Formula	Symmetry	Functional	Result
Mg₅Ni₉P₇	P6̄	DFT-r2SCAN	work of adhesion W_ad on Cu(111) (r2SCAN) 2.57 J/m2; wetting ratio W_ad/2γ with Cu(111) (r²SCAN) 0.818
Hf₆C₅	C2/m	DFT-r2SCAN	work of adhesion W_ad on Cu(111) (r2SCAN) 2.05 J/m2; γ_int with Cu(111) (r2SCAN) 1.52 J/m2; wetting ratio W_ad/2γ with Cu(111) (r²SCAN) 0.653